| Formula | Space group | System | Functional | Remark | Result |
|---|---|---|---|---|---|
| NaCaScF6 | P3 | - | MVS | doubtful | directional harmonic mean hole mass ⟨1/mh*⟩⁻¹ 5.108 m_0 |
| Ge3Cl4Br2 | P-3m1 | - | SCAN+rVV10 | doubtful | directional harmonic mean hole mass ⟨1/mh*⟩⁻¹ 1.231 m_0 |
| Y4Ag4Se3STe4 | Pm | sheared by +1.8% between the [001] and [010] axes | r2SCAN+D3(BJ)-ATM | - | directional harmonic mean hole mass ⟨1/mh*⟩⁻¹ 0.705 m_0; energy relative to the unstrained structure 0.586 meV per atom; shear stress τ 0.389 GPa |
| C2I4O2Pt2 | C2/c | under biaxial strain of +1.6% in the (010) plane, other dimensions fixed | rev-vdW-DF2 | doubtful | directional harmonic mean hole mass ⟨1/mh*⟩⁻¹ 1.999 m_0 |